DFT results

Within r2SCAN+rVV10 on rev-vdW-DF2 geometries, an ordered monolayer of the carboxylic acid C7H6O2 (R-COOH → RCOO* + H*, R = phenyl, H* on a surface anion) on bare monoclinic ZrO2(001) substrate (remark: this kind of calculation missed its lab check; at one density or more, includes a rearrangement of the surface) is found to have an energetically most favourable coverage on a per-molecule basis, of 2.48 and 3.73 of 2.48 molecules/nm². An O atom (bonded to 4 In; to 3 In without the defect; 3.02 Å from the defect) at interstitial H (charge -1; as a hydroxyl; nearest metals In at 2.6 Å, In at 2.7 Å, In at 2.8 Å, In at 2.8 Å and In at 2.9 Å) in amorphous form of In2O3 was studied in r2SCAN (remark: such values missed their lab check; a learned potential made the glass; metals trap two of the electrons, and in HSE06 such forms are almost never as stable as charge +1; includes a lasting rearrangement of the glass), where its C_Q(¹⁷O) equals 1.25 MHz and its asymmetry parameter η of the electric field gradient tensor equals 0.75. A S-on-O substitution neighboring a Cu-on-Zn substitution in zincite (zinc(II) oxide) (charge 0, spin 1/2, about Cs symmetry, nucleus: S with 1 Cu at 2.22 Å and 3 Zn at 2.25 to 2.26 Å, part of the defect, 2.22 Å from the atom with the most spin) was studied in r2SCAN on HSE06 geometries, where its ³³S nuclear quadrupole coupling constant equals -8.53 MHz and its ∫(ρ↑ − ρ↓) dV over the atom's Voronoi cell equals 0.150 electrons. Within r2SCAN on HSE06 geometries, a N interstitial neighboring a Mn-on-Ga substitution in wurtzite gallium(III) nitride (charge -1, spin 2, about Cs symmetry, nucleus: Mn with 5 N at 1.92 to 2.12 Å, part of the defect and with the most spin) (remark: not checked against measurements) is found to have a ⁵⁵Mn quadrupole coupling constant C_Q of 29.8 MHz. Within ωB97M-V//ωB97X-D3(BJ), gaseous SeCl(NEt2) (name: chloro(diethylamido)selenium) is found to have a Se(4p) character of the hole left by vertical ionisation of 78 %, a Cl(3p) character of the hole left by vertical ionisation of 17 % and a r_rms of the orbital vacated on vertical ionisation of 1.7 Å. Al(N(CH3)2)3 + PH3 → Al(N(CH3)2)2(PH2) + HN(CH3)2 (gas phase) was studied in transition-state theory with Eckart tunneling on PW6B95-D3(BJ)//ωB97X-D3(BJ) (remark: the same calculation in ωB97M-V missed its lab check on rates), where its log10 of the high-pressure-limit rate constant (cm³ molecule⁻¹ s⁻¹) at 100 °C equals -21.5, its log10 of the high-pressure-limit rate constant (cm³ molecule⁻¹ s⁻¹) at 200 °C equals -19.7, its log10 of the high-pressure-limit rate constant (cm³ molecule⁻¹ s⁻¹) at 300 °C equals -18.5 and its log10 of the high-pressure-limit rate constant (cm³ molecule⁻¹ s⁻¹) at 400 °C equals -17.7. Within PBEsol, Al diffusion along the (10-12)[1-210] symmetric tilt grain boundary in hcp Ru (remark: the same calculation in r2SCAN missed its lab check) is found to have a substitutional Al energy relative to the most stable Al site there of 0.00 eV, a relative energy of the substitutional Al–vacancy pair on Ru sites, referenced to the most stable Al state there of 1.50 eV and an E(Al interstitial or interstitialcy) − E(most stable Al state there) of 4.05 eV. Within r2SCAN ΔSCF on r2SCAN+rVV10 geometries, a Cl atom (in Cl2Ti; bonded to Ti; one of 2 alike) of the adsorbed product of the step TiCl3* → TiCl2* + Cl* (earlier: TiCl4 dissociates at its bond to Cl) on bare Pt(111) slab (coverage = 0.94/nm2) (remark: not checked against measurements; the program warned about the relaxation's electronic state; the product may have lower forms) is found to have a ΔBE(Cl 2p3/2) vs. Cl bonded to Ti in TiCl4(g) (adsorbate-free surface work function Φ added) of -2.34 eV, a Cl 2p3/2 BE shift, initial-state part (adsorbate-free surface WF added, reference: Cl bonded to Ti in gas-phase TiCl4) of -0.18 eV and a Cl 2p3/2 BE shift due to final-state effects, referenced to Cl bound to Ti in TiCl4 vapor (WF of the adsorbate-free surface added to the BE) of -2.16 eV. Within r2SCAN, a Zn-on-C substitution in tantalum hemicarbide (P-3m1) (chemical potentials bounded by the elemental phases or spontaneous vacancy formation, competing compounds not considered) (remark: not checked against measurements) is found to have a dissolution energy of Zn from bulk Zn (Ta-rich) of 4.01 eV and a dissolution energy of Zn from bulk Zn (C-rich) of 6.21 eV. the reaction Ti(CH3CH(CH3)O)4* + H* → Ti(CH3CH(CH3)O)3* + CH3CH(CH3)OH* on Si/Ti-terminated C54-TiSi2(131) (axes a < b < c) was studied in harmonic transition-state theory on optB88-vdW//rev-vdW-DF2 (remark: the same calculation in rev-vdW-DF2 missed its lab check on barriers; the saddle is only one stage's, and another may be higher; DFT didn't follow the whole path), where its log₁₀(k_1/s⁻¹), forward step, per site with θ = 1 for each adsorbed reactant, T = 200 °C equals -2.7, its log₁₀(k_1/s⁻¹), forward step, per site with θ = 1 for each adsorbed reactant, T = 300 °C equals 0.1, its log₁₀(k_1/s⁻¹), forward step, per site with θ = 1 for each adsorbed reactant, T = 400 °C equals 2.0 and its log₁₀(k_−1/s⁻¹), reverse step, per site with θ = 1 for each reacting adsorbate, T = 300 °C equals -5.4. The band of the antisymmetric N-C stretch of CH3 bonded to N (the higher in wavenumber of 2 such; 2 modes per cell) at the reacting site after the step N-H* + Hf(NMe2)4 → N-Hf(NMe2)3* + HNMe2 on AlN(10-10), with one NH2 on each top Al and one H on each top N (0.9 nm² cell) was studied in r2SCAN+rVV10 (remark: noisy force constants; the product may have lower forms), where its mean harmonic wavenumber weighted by IR intensity equals 1171 1/cm and its ν̃_harm with H replaced by ²H equals 1169 1/cm. Br bound to the Ni vacancy in trinickel aluminide (Pm-3m) (8 Ni and 4 Al around the Br atom, energy to form the vacancy counted, Br2 gas as the Br source, removed Ni placed in a pure Ni reservoir) was studied in r2SCAN (remark: not checked against measurements; run without spin, though r2SCAN would give the crystal moments), where its energy of solution ΔE_sol (ZPE not included) equals 2.87 eV and its ZPE-corrected solution energy equals 2.88 eV.